[DFT-r2SCAN] monoclinic Rb2Ag4S3 (C2/m), Br_{S} (site 3 of 3), 1 in every 12 substituted: substitution energy = -0.04 eV
[DFT-r2SCAN] SrCu3Ge2 (P63/mmc), Ni substituting for Cu (7-fold site), 1 in 18: density of states within about 0.4 eV of the Fermi level = 0.384 states/eV per atom
[MS1] triclinic BiSb5S2Te7 (P1), Sn_{Sb} (site 2 of 5), 1 in every 10 substituted: calculated gap between filled and empty levels = 0.000 eV
[DFT-r2SCAN] monoclinic Cd2ZnTe3(100) (C2), 13.5 Å thick film: ionization potential = 5.51 eV
[rev-vdW-DF2] tetragonal VIr2Zn (P4/mmm): density of states within about 0.2 eV of the Fermi level = 0.770 states/eV per atom, mean Fermi velocity = 4.877 10⁵ m/s
[DFT-PBEsol] hexagonal AuCu6Sn5 (P-6m2), Pd_{Cu} (site 1 of 3), 1 in every 18 substituted (remark: doubtful): substitution energy = -1.02 eV
[PET-OMAD-S (machine-learned potential)] Ta2Rh (I4/mcm): lowest optical phonon at the zone centre (negative if imaginary) = 83.21 cm⁻¹
[DFT-PBEsol] tetragonal Cu6MnWSe8 (P-4m2), neutral V_{Se} (next to 3 Cu and 1 Mn), 32 atoms per supercell: net spin moment of the cell = 8 μB, largest spin moment on one atom = 3.833 μB
[DFT-r2SCAN] monoclinic InGa3N3As (Cm): volume = 15.0 Å³/atom
[GAM] Co2AlSi, (110)-oriented film, thickness ≈ 8 Å, indices referred to the ordered cell (remark: doubtful: a missing or small moment may come from starting with too little spin, or none): density of states within about 0.2 eV of the Fermi level = 0.911 states/eV per atom
[DFT-r2SCAN] rhombohedral MnHgTe2(11-20) (R-3m), 5.7 Å thick film: work function = 4.93 eV
[DFT-PBEsol] cubic MnPdNi4 (F-43m), neutral N_{i}, 24 atoms per supercell: density of states within about 0.4 eV of the Fermi level = 1.235 states/eV per atom, spin polarisation near the Fermi level = -19.30 %, largest spin moment on one atom = 3.682 μB
[DFT-r2SCAN] monoclinic Ca3Ga2Ge4(010) (C2/m), 6.1 Å thick film: calculated band gap = 0.00 eV
[DFT-HSE06] monoclinic HZn2BO4 (P21), Si_{B}, doped with 25% silicon: lattice constant a = 5.808 Å, lattice constant b = 4.988 Å, lattice constant c = 7.170 Å, mean distance from the doped site to its 3 nearest neighbours = 1.626 Å, change in volume per atom = 2.088 %
[DFT-HSE06] orthorhombic WMo2VTe8 (Pmm2), neutral vanadium-on-Te antisite (site 2 of 4), 24 atoms per supercell (remark: doubtful): net spin moment of the cell = 2.78 μB, largest spin moment on one atom = 2.175 μB
[DFT-r2SCAN] rhombohedral Mg4Ag2Cu (R-3m), neutral V_{Mg} (13-fold site), 28 atoms per supercell: density of states within about 0.4 eV of the Fermi level = 0.321 states/eV per atom